DFT results

r2SCAN meta-GGA predicts that WTi5 (R32) has a mean atomic volume of 17 Å^3/atom.

HSE06 hybrid DFT predicts that AgAl2KS4 (I-42m, No. 121) has a Voigt–Reuss–Hill shear modulus of 7.93 GPa, a Hill Young's modulus EH of 22.65 GPa, a stiffness matrix element C11 of 62.06 GPa, a stiffness matrix element C12 of 50.68 GPa, a stiffness matrix element C13 of 38.63 GPa and a stiffness matrix element C33 of 89.60 GPa.

DFT (PBEsol) predicts that NaGaO2 (sodium gallate) (R-3m, No. 166) (+2% (0001) biaxial strain) has a static k value of 12.

HSE06 hybrid DFT gives HgZn3Te3S (Cm) a density ρ of 5.997 g cm⁻³, a nearest-neighbor distance averaged over all atoms of 2.547 Å, a unit-cell edge length a of 15.96 Å, a cell parameter along the b axis of 4.280 Å, a cell length c of 7.437 Å and a β angle of the conventional unit cell of 117.8 °.

MACE-MPA-0 (machine-learned potential) predicts that Cu4P (I4/m) has a lowest optical-branch frequency at the BZ center (negative for an imaginary mode) of 84.90 1/cm.

r2SCAN meta-GGA predicts that CsRbTeZn (F-43m, No. 216) has a unit-cell edge length a of 8.810 Å, a density ρ of 3.996 g cm⁻³ and a nearest-neighbor distance averaged over all atoms of 3.815 Å.

BEEF-vdW predicts that BaYSe2F (P4/mmm) has a lowest optical-branch frequency at the BZ center (negative for an imaginary mode) of 45.36 1/cm.

DFT (PBEsol) gives KMgSb (P4/nmm, No. 129) an E_form of -0.6 eV atom⁻¹.

PET-OMat-S (machine-learned potential) predicts that LaSbSi2 (P4/mmm, No. 123) has a maximum phonon frequency at Γ (simulation cell) of 217.9 1/cm.

HSE06 hybrid DFT predicts that Mo2NiRh (Cmmm, No. 65) (remark: without LO-TO splitting) has a highest optical phonon frequency at Γ of 247 1/cm.

MACE-MPA-0 (machine-learned potential) gives LaLuNb2O8 (Cm, No. 8) a maximum phonon frequency at Γ (simulation cell) of 850.7 1/cm.

LDA+U gives F6NiSn (R-3, No. 148) a max. atomic spin moment ms of 1.844 μ_B.

MACE-MPA-0 (machine-learned potential) gives C2CuY (Amm2, No. 38) an E_form of -0.1 eV atom⁻¹.

DFT (PBEsol) gives ordered Sr0.5Ca0.5HfO3 (Imm2, No. 44) a direction-averaged optical dielectric constant of 4.469 and a n∞ (orientational average) of 2.114.

OFR2 predicts that IrIn6 (P4/mmm) (+3% biaxial strain in the (110) plane) has a calculated E_gap of 0.0 eV.

r2SCAN meta-GGA gives Ba4BiITe2 (I4/mmm, No. 139) a calculated E_gap of 0.8 eV.

r2SCAN meta-GGA gives B6V2Zr (P6/mmm, No. 191) (same cell size and shape as NbV2B6) an electron-phonon resistivity at 300 K of 9 μΩ cm.

r2SCAN meta-GGA predicts that In5GaAs6 (P31m) (remark: without LO-TO splitting) has a highest optical phonon frequency at Γ of 241 1/cm.

PET-OMat-S (machine-learned potential) predicts that TaNbCN (Pmm2) has a Voigt–Reuss–Hill shear modulus of 185.8 GPa, a Hill Young's modulus EH of 462.0 GPa, a Voigt-Reuss-Hill Poisson ratio ν_VRH of 0.243, a longitudinal wave speed cL in a polycrystal of 7.062 km s⁻¹, a transverse wave speed cT in a polycrystalline solid of 4.113 km s⁻¹ and a Debye temperature ΘD from the average sound velocity of 604.7 K.

LDA (VWN) predicts that ScCu4Ga (Cmmm) has a calculated E_gap of 0.0 eV.

r2SCAN meta-GGA predicts that InNaS2 (R3m, No. 160) has a density ρ of 3.934 g cm⁻³, a nearest-neighbor distance averaged over all atoms of 2.709 Å, a unit-cell edge length a of 3.796 Å, a cell length c of 20.49 Å and a mean bond length between the In site and its 6 nearest neighbours of 2.643 Å.

r2SCAN meta-GGA predicts that Ge2PbSi2 (R3m, No. 160) has an average DOS within approximately ±0.2 eV of the Fermi level of 0.051 states/eV per atom.

DFT (PBEsol) gives AgAuLi6O2 (P-6m2, No. 187) an E_form of -1.0 eV atom⁻¹.

r2SCAN meta-GGA predicts that Fe2C (diiron carbide) (I4/mcm, No. 140) has a calculated E_gap of 0.0 eV.

DFT (PBEsol) gives rock-salt CaSe (Fm-3m) a maximum phonon frequency at Γ (simulation cell) of 199.0 1/cm.

DFT (PBEsol) predicts that Pb3Se2Sn3Te4 (C2/m, No. 12) has a mean atomic volume of 31 Å^3/atom.

DFT (PBEsol) predicts that AgCsMgTe2 (I-4m2, No. 119) (same cell size and shape as CsAgCdTe2) has a calculated E_gap of 1.7 eV.

DFT-LDA predicts that L12 Pt3In (Pm-3m) has an average DOS within approximately ±0.2 eV of the Fermi level of 0.730 states/eV per atom and an average vF of 4.049 10⁵ m/s.

PBEsol+D3(BJ) gives Ag2PbSe4Zn (I-4, No. 82) a mean atomic volume of 25 Å^3/atom.

r2SCAN meta-GGA gives ordered MgLaAgSi0.5Ge1.5 (C2, No. 5) a mean nearest-neighbour (NN) distance of silicon for a coordination number of 5 of 2.603 Å and a mean nearest-neighbour (NN) distance of germanium for a coordination number of 5 of 2.660 Å.

r2SCAN meta-GGA gives SnZr3 (Pm-3m, No. 221) a lowest optical-branch frequency at the BZ center (negative for an imaginary mode) of 147.2 1/cm.

HSEsol predicts that Hf2GaC (R3m) has an average DOS within approximately ±0.2 eV of the Fermi level of 0.193 states/eV per atom and an average vF of 7.477 10⁵ m/s.